Relaxed structures from a DFT study of interstitial H near the interface of Al2O3 on Ge(001)

They can include metastable forms and reference structures, such as a clean host or a free molecule. Learned potentials proposed many of the starting structures, and made any amorphous part.

A periodic cell (Al104Ge192H9O180, charge -1), relaxed in HSE06:
485
Lattice="11.3521 11.3521 0 -11.3521 11.3521 0 0.9681 0.4424 29.8057" pbc="T T T"
O -2.832 8.742 0.067
O 8.542 8.736 0.066
Ge -6.343 10.554 0.433
Ge 5.013 10.562 0.428
Ge -9.307 13.307 0.516
Ge 2.058 13.313 0.518
Ge -6.976 15.588 0.481
Ge 4.386 15.589 0.477
Ge -0.756 4.881 0.747
Ge -3.892 12.778 0.675
Ge 7.464 12.78 0.673
Ge -0.758 16.229 0.75
Ge 1.077 6.554 0.813
Ge -3.882 7.441 0.821
Ge 1.074 17.906 0.809
Ge -3.878 18.804 0.816
Ge -1.482 9.699 0.861
Ge -1.474 21.063 0.859
Ge 0.314 3.053 1.941
Ge -8.017 11.651 1.888
Ge 3.343 11.667 1.885
Ge -5.386 14.294 1.916
Ge 5.975 14.3 1.916
Ge 0.305 14.39 1.936
Ge 3.062 5.728 1.968
Ge -5.511 8.799 1.982
Ge 5.848 8.803 1.976
Ge 3.076 17.107 1.956
Ge -2.488 5.867 2.119
Ge 0.224 8.473 2.079
Ge -2.512 17.203 2.105
Ge 0.245 19.837 2.073
Ge -2.575 11.425 2.17
Ge 8.781 11.43 2.173
Ge -9.599 10.127 3.228
Ge 1.74 10.139 3.177
Ge -6.881 7.263 3.335
Ge 4.466 7.259 3.299
Ge -1.065 1.565 3.383
Ge -4.007 4.417 3.365
Ge -1.069 12.905 3.39
Ge -4.031 15.768 3.372
Ge 1.717 4.355 3.506
Ge -4.015 10.017 3.534
Ge 7.335 10.03 3.535
Ge -6.731 12.947 3.486
Ge 4.635 12.955 3.489
Ge 1.762 15.675 3.468
Ge -1.172 18.594 3.616
Ge -1.122 7.199 3.665
Ge 3.108 8.737 4.688
Ge -2.532 3.003 4.787
Ge -5.412 5.86 4.784
Ge 5.919 5.867 4.786
Ge -8.269 8.688 4.771
Ge -10.993 11.494 4.785
Ge 0.366 11.485 4.782
Ge -2.559 14.334 4.779
Ge -2.576 8.65 4.947
Ge -5.374 11.496 4.906
Ge 5.987 11.51 4.921
Ge -8.204 14.308 4.883
Ge 3.164 14.309 4.903
Ge 0.309 17.111 4.873
Ge 0.466 5.899 5.021
Ge -2.589 20.016 4.967
Ge -1.09 4.415 6.203
Ge -6.832 10.064 6.243
Ge -1.125 10.116 6.245
Ge 4.516 10.066 6.229
Ge -6.792 15.755 6.248
Ge 1.696 18.602 6.242
Ge -3.999 7.213 6.3
Ge -9.618 12.887 6.285
Ge -3.936 12.924 6.275
Ge 1.737 12.883 6.285
Ge 7.432 12.94 6.263
Ge -1.142 15.719 6.253
Ge 4.564 15.784 6.256
Ge -4.012 18.567 6.303
Ge -1.105 21.465 6.253
Ge 1.995 7.552 6.535
H 2.996 8.538 7.452
Ge 0.255 2.964 7.658
Ge -2.543 5.769 7.661
Ge 3.158 5.754 7.716
Ge -5.416 8.661 7.682
Ge 0.199 8.69 7.723
Ge 5.921 8.66 7.681
Ge -8.214 11.464 7.698
Ge -2.518 11.519 7.696
Ge 3.134 11.455 7.697
Ge 8.83 11.514 7.696
Ge -5.373 14.344 7.676
Ge 0.278 14.314 7.673
Ge 5.977 14.344 7.675
Ge -2.553 17.142 7.677
Ge 3.132 17.188 7.67
Ge 0.27 20.006 7.676
Ge -1.119 1.568 9.119
Ge -3.946 4.381 9.097
Ge 1.689 4.361 9.095
Ge -6.82 7.249 9.1
Ge -1.181 7.212 9.117
Ge 4.532 7.232 9.1
Ge -3.968 10.079 9.092
Ge 1.678 10.072 9.093
Ge 7.378 10.072 9.084
Ge -6.792 12.905 9.104
Ge -1.115 12.924 9.131
Ge 4.554 12.904 9.095
Ge -3.95 15.737 9.108
Ge 1.702 15.754 9.086
Ge -1.15 18.578 9.11
Ge 1.698 21.413 9.086
Ge 3.091 2.931 10.527
Ge 0.298 5.818 10.533
Ge 5.993 5.839 10.479
Ge -2.581 8.648 10.545
Ge 3.085 8.643 10.489
Ge 8.776 8.651 10.535
Ge -5.347 11.517 10.546
Ge 0.324 11.515 10.519
Ge 5.999 11.514 10.54
Ge 11.669 11.5 10.503
Ge -2.55 14.323 10.542
Ge 3.093 14.296 10.515
Ge 8.802 14.319 10.541
Ge 0.297 17.172 10.54
Ge 5.987 17.182 10.467
Ge 3.091 19.997 10.507
Ge 4.566 4.396 11.821
Ge 4.561 15.75 11.821
Ge -1.095 4.354 11.944
Ge -6.846 10.082 11.875
Ge -1.129 10.124 11.882
Ge 4.499 10.077 11.866
Ge 10.223 10.117 11.88
Ge 1.687 1.519 12.013
Ge -4.013 7.219 11.967
Ge 7.355 7.214 11.97
Ge 1.693 7.274 11.975
Ge -3.917 12.914 12.021
Ge 1.683 12.894 12.017
Ge 7.431 12.911 12.014
Ge -1.096 15.706 11.951
Ge 1.691 18.625 11.982
Ge -2.52 5.782 13.326
Ge 3.172 5.773 13.256
Ge -5.499 8.666 13.315
Ge 5.857 8.667 13.304
Ge -5.417 14.401 13.316
Ge 5.935 14.401 13.312
Ge -2.513 17.137 13.336
Ge 3.174 17.127 13.262
Ge 0.262 8.777 13.355
Ge -8.215 11.428 13.405
Ge 3.136 11.435 13.395
Ge -2.409 11.508 13.426
Ge 8.945 11.51 13.421
Ge 0.263 20.131 13.36
Ge 0.202 2.877 13.462
Ge 0.204 14.238 13.474
Ge 1.796 4.319 14.649
Ge -4.015 10.097 14.606
Ge 7.338 10.097 14.6
Ge -1.174 7.322 14.687
Ge -6.707 12.853 14.725
Ge 4.644 12.854 14.72
Ge 1.798 15.677 14.658
Ge -1.169 18.676 14.696
Ge 4.472 7.201 14.756
Ge -3.888 15.677 14.783
Ge 7.462 15.677 14.78
Ge 4.47 18.554 14.765
Ge 1.643 10.153 14.919
Ge 1.643 21.503 14.926
Ge -1.23 12.982 15.147
Ge 10.122 12.982 15.143
Ge 0.41 5.902 15.832
Ge 0.414 17.258 15.84
Ge -5.087 6.055 15.999
Ge 6.264 6.057 15.997
Ge -2.812 8.585 16.04
Ge 8.539 8.588 16.039
Ge -4.914 11.851 15.986
Ge 6.44 11.851 15.98
Ge -8.253 14.146 16.112
Ge 3.101 14.145 16.114
Ge 2.782 8.359 16.159
Ge 2.781 19.711 16.167
Ge -3.425 13.825 16.391
Ge 7.925 13.825 16.389
Ge 0.572 0.439 16.573
Ge 0.573 11.79 16.571
O -3.903 7.251 16.68
O 7.449 7.254 16.679
O 1.5 7.067 16.826
O 1.503 18.42 16.834
H -0.31 5.22 17.012
H -0.308 16.577 17.02
O 1.766 1.908 17.096
O 1.767 13.261 17.095
O -2.257 9.493 17.39
O 9.092 9.498 17.39
H -5.435 11.485 17.362
H 5.918 11.482 17.354
O -4.967 14.49 17.386
O 6.386 14.491 17.385
O -7.762 9.117 17.478
O 3.59 9.112 17.474
O 3.583 3.541 17.651
O 5.786 5.842 17.724
O 3.584 14.891 17.654
O 5.787 17.193 17.726
O 0.356 10.993 18.083
O -2.645 13.674 18.064
O 8.707 13.673 18.062
O 0.356 22.343 18.083
O -4.872 9.154 18.216
O 6.478 9.155 18.216
Al -6.099 15.571 18.402
Al 5.253 15.569 18.404
Al -4.749 7.348 18.547
Al 6.602 7.349 18.546
Al 1.842 3.143 18.576
Al 0.986 6.751 18.585
Al 1.843 14.494 18.578
Al 0.988 18.103 18.592
Al -6.565 9.172 18.697
Al 4.784 9.171 18.696
O 1.686 5.085 18.807
O 1.687 16.436 18.81
O 0.059 3.056 18.985
Al -3 9.362 18.997
Al 8.352 9.362 18.996
Al -4.302 13.753 18.985
Al 7.05 13.751 18.983
O 0.059 14.407 18.986
O 1.256 8.317 19.189
O -5.561 12.609 19.218
O 5.792 12.606 19.215
O 1.258 19.669 19.195
O -0.603 6.197 19.33
O -0.603 17.549 19.332
O -3.21 7.568 19.392
Al 0.343 9.774 19.38
O -3.211 18.92 19.391
Al 0.344 21.127 19.382
Al -1.486 13.569 19.542
Al 9.866 13.57 19.541
O -6.29 7.672 19.577
O 5.061 7.671 19.578
O -4.754 15.289 19.737
O 6.597 15.286 19.738
O 4.364 4.77 19.83
O -1.288 9.154 19.838
O 4.365 16.121 19.831
O -1.288 20.506 19.837
O -6.892 10.388 19.933
O 4.457 10.387 19.932
Al -0.153 4.572 20.031
Al -0.152 15.923 20.032
O -3.636 10.647 20.056
O 7.716 10.647 20.056
O 2.492 3.007 20.228
Al -5.319 11.279 20.221
Al 6.032 11.277 20.219
O 2.492 14.358 20.229
Al 2.707 4.92 20.33
Al -1.564 7.427 20.329
O 8.112 13.231 20.349
Al 2.707 16.271 20.332
Al -1.565 18.779 20.328
O -3.24 13.232 20.351
O -1.083 12.046 20.56
O 10.269 12.047 20.559
O -1.587 3.732 20.68
O 1.362 10.688 20.695
O -1.586 15.083 20.681
O 1.362 22.042 20.695
O 2.952 6.568 21.084
Al -8.252 10.469 21.091
Al 3.099 10.468 21.092
Al -5.733 15.771 21.138
Al 5.62 15.77 21.14
O 2.952 17.92 21.083
O 1.06 4.958 21.276
Al 4.525 7.488 21.266
O 1.061 16.31 21.278
Al 4.525 18.839 21.265
Al -2.8 11.659 21.353
Al 8.552 11.659 21.353
Al -2.947 14.464 21.608
Al 8.405 14.464 21.607
O 5.651 6.118 21.699
O -0.191 7.363 21.717
Al 0.274 11.785 21.654
Al 11.626 11.788 21.653
O 5.651 17.47 21.698
O -0.191 18.715 21.717
O -2.579 6.969 21.817
O -2.579 18.32 21.816
Al 2.729 2.385 21.874
Al 1.391 6.602 21.922
Al 2.728 13.735 21.876
Al 1.392 17.955 21.921
O -7.838 8.982 22.004
O 3.515 8.982 22.007
O -5.088 11.507 21.995
O 6.263 11.507 21.993
O -7.899 11.998 22.014
O 3.452 11.997 22.014
O -5.107 8.5 22.112
O 6.245 8.5 22.112
O -6.785 14.643 22.064
O 4.568 14.642 22.065
O 0.976 1.886 22.325
Al -4.281 6.968 22.282
Al 7.071 6.968 22.282
O 0.975 13.237 22.326
O -4.09 15.563 22.331
O 7.262 15.563 22.331
O -2.537 13.018 22.574
O 8.815 13.018 22.573
O -2.849 10.33 22.675
O 8.503 10.331 22.675
Al -1.317 7.092 23.054
Al -4.59 9.859 23.106
Al 6.763 9.859 23.106
Al -6.445 11.939 23.06
Al 4.908 11.939 23.06
Al -1.317 18.444 23.052
O -0.073 10.88 23.156
O 11.279 10.882 23.154
O 2.581 3.24 23.498
O 2.581 14.59 23.499
O 1.703 6.692 23.583
O 1.705 18.042 23.582
Al -7.496 9.057 23.761
Al 3.856 9.057 23.765
Al -7.05 14.797 23.812
Al 4.302 14.796 23.812
O -3.961 6.429 23.95
O -6.24 10.365 23.864
O 5.113 10.365 23.864
O -3.96 17.781 23.949
Al -1.587 10.239 23.965
Al 9.766 10.24 23.964
Al 0.903 2.684 24.051
Al 0.902 14.034 24.051
Al -4.244 15.929 24.091
Al 7.108 15.929 24.092
O -0.974 5.776 24.228
O -1.347 8.446 24.172
O -0.974 17.127 24.227
O -1.346 19.799 24.169
O -6.523 13.166 24.31
Al -2.484 13.178 24.288
O 4.829 13.164 24.312
Al 8.868 13.179 24.288
O -1.054 2.885 24.418
O 4.428 7.582 24.386
O -1.054 14.237 24.419
O 4.427 18.935 24.383
O -3.981 14.106 24.548
O 7.371 14.106 24.548
O -6.05 16.113 24.524
O 5.302 16.113 24.524
O -8.762 10.013 24.635
O 2.59 10.014 24.639
Al 1.048 10.906 24.566
Al 1.049 22.261 24.563
Al 0.77 5.917 24.725
Al 0.769 17.267 24.722
O -4.219 9.104 24.83
O 7.135 9.104 24.83
O -2.321 11.553 24.982
O 9.031 11.554 24.982
O 1.32 1.228 25.054
O 1.318 12.579 25.054
O 0.871 4.231 25.176
O 0.87 15.583 25.176
Al -1.42 4.385 25.382
Al 4.895 6.329 25.44
Al -3.717 7.455 25.37
Al 7.635 7.455 25.37
Al -1.42 15.738 25.381
Al 4.894 17.682 25.437
O -0.138 10.056 25.579
O -0.138 21.41 25.574
O -3.198 4.696 25.658
O -3.197 16.048 25.658
Al -0.641 8.248 25.934
Al -0.64 19.601 25.929
O 0.664 6.979 26.135
Al -6.175 12.805 26.053
Al 5.177 12.803 26.054
O 0.663 18.331 26.131
O -4.77 11.715 26.165
O 6.582 11.715 26.167
Al -4.936 9.962 26.262
Al 6.417 9.961 26.262
Al -4.046 14.572 26.303
Al 7.306 14.572 26.303
O -2.313 7.628 26.403
Al -8.111 10.143 26.361
Al 3.24 10.144 26.366
O -2.311 18.979 26.399
O -5.019 6.872 26.465
O 6.336 6.87 26.466
O -7.635 11.929 26.461
O 3.716 11.931 26.465
O 2.752 3.097 26.673
O 3.759 5.871 26.719
Al -2.954 11.656 26.712
Al 8.398 11.657 26.712
O 2.75 14.448 26.676
O 3.757 17.224 26.716
Al -9.233 12.79 26.767
Al 2.115 12.79 26.766
O -5.677 14.303 26.81
O 5.675 14.303 26.81
O -6.479 9.596 26.939
O 4.873 9.597 26.936
O -2.826 13.479 26.859
O 8.526 13.479 26.86
Al 0.9 3.833 26.953
O -0.909 4.047 27.037
O 2.751 8.506 26.963
Al 0.898 15.185 26.953
O -0.91 15.401 27.037
O 2.752 19.857 26.96
O -9.666 10.966 27.213
O 1.683 10.969 27.219
Al 2.137 6.836 27.27
O -3.441 9.949 27.311
O 7.913 9.948 27.311
Al 2.134 18.189 27.265
Al -0.095 10.561 27.433
Al -0.094 21.914 27.427
O 0.571 2.161 27.478
O 0.569 13.514 27.477
Al 3.432 4.357 27.628
O -0.653 8.897 27.644
O -1.377 11.729 27.572
O 9.977 11.729 27.57
Al 3.429 15.711 27.625
O -0.649 20.25 27.638
Al 10.131 13.617 27.749
Al -1.223 13.615 27.75
O 1.754 5.093 27.859
Al -2.38 8.655 27.939
Al 8.977 8.653 27.933
O 1.751 16.446 27.858
Al -4.966 6.821 28.274
Al 6.388 6.821 28.277
Al 3.874 8.611 28.428
Al 3.872 19.962 28.425
O -3.362 7.457 28.896
H -5.802 10.501 28.883
H 5.546 10.514 28.88
O -5.134 16.547 28.881
O 6.222 16.545 28.875
O -3.354 18.809 28.896
O 2.55 7.32 28.972
Al -9.225 11.035 28.981
Al 2.122 11.038 28.989
O -8.768 12.71 28.983
O 2.572 12.716 28.996
O 2.538 18.675 28.969
O -6.113 7.79 29.053
O 5.25 7.802 29.052
H -0.372 5.036 29.182
H -0.37 16.383 29.183
O 0.41 10.771 29.292
O 0.415 22.127 29.288
O 3.943 3.765 29.363
O -8.059 9.922 29.436
O 3.297 9.929 29.431
O -1.79 13.945 29.397
O 9.567 13.946 29.396
O 3.941 15.129 29.364
O -4.066 12.101 29.692
O 7.293 12.105 29.684
